Simulation summary

Within ωB97M-V/SMD//B3LYP-D4, the second transition state in the aqueous cleavage of the Ga-N bond of [Ga(OH)3-NH2]⁻ (a cluster model of GaN in an alkali) by H3PO4 (3 further explicit waters, etchant at 1 mol/L, a path on which the metal first binds the new group; at this point: Ga-N breaks) is found to have a Ga-N WBO (bond to leaving group) of 0.10, a partial charge on the central Ga from IAO population analysis of 1.32 e and an IAO charge q(N) of the leaving atom of -0.83 e.
the first transition state in the aqueous oxidation of the Ga-N bond of GaCl2(H2O)-NH2 (a cluster model of GaN) by H2O2 (3 further explicit waters, etchant at 1 mol/L, multistep oxidation; at this point: Ga-O forms and 3 H transfers) was studied in ωB97M-V/SMD//B3LYP-D4, where its Ga-N WBO (bond to leaving group) equals 0.45, its partial charge on the central Ga from IAO population analysis equals 1.03 e, its IAO charge q(N) of the leaving atom equals -0.77 e and its Wiberg bond order (WBO) of the forming gallium–oxygen bond equals 0.39.
Within ωB97M-V/SMD//B3LYP-D4, the second transition state in the aqueous cleavage of the Ga-N bond of Ga(OH)2(H2O)-NHGa(OH)2(H2O) (a cluster model of GaN) by oxalic acid (3 further explicit waters, etchant at 1 mol/L, a path on which the metal first binds the new group; at this point: Ga-O forms) is found to have a Ga-N WBO (bond to leaving group) of 0.56, a partial charge on the central Ga from IAO population analysis of 1.37 e, an IAO charge q(N) of the leaving atom of -0.94 e and a Wiberg bond order (WBO) of the forming gallium–oxygen bond of 0.04.
the intermediate in the aqueous cleavage of the Ga-N bond of Ga(OH)2(H2O)-NHGa(OH)2(H2O) (a cluster model of GaN) by HF with H3O⁺ (3 further explicit waters, etchant at 1 mol/L, its parts already together, a path on which the metal first binds the new group; at this point: with the bond whole and a new group other than water on the metal) was studied in ωB97M-V/SMD//B3LYP-D4, where its Ga-N WBO (bond to leaving group) equals 0.56, its partial charge on the central Ga from IAO population analysis equals 1.42 e, its IAO charge q(N) of the leaving atom equals -0.95 e and its Ga-F WBO (newly formed bond) equals 0.59.